DFT results

Formula  System  Functional  Remark  Result
Pt_W in WSi₂(112) (tetragonal, Si-terminated, site depth 3.1 Å)  -  RPBE on rescaled rev-vdW-DF2 geometries  the same calculation in rev-vdW-DF2 missed its lab check on pure metals  ΔE_sub (Pt from Pt(s), W to W(s)) 0.50 eV; energy change on moving the impurity to this site from an equivalent site 5.1 Å below the surface -0.46 eV
a-InGaZnO₄  O atom (bonded to 1 In, 1 Ga and 2 Zn at 1.99 to 2.23 Å), quenched, defect-free, sample ID 7  LAK on r2SCAN geometries  such values missed their lab check; a learned potential made the glass  C_Q (e²qQ/h) of ¹⁷O 1.59 MHz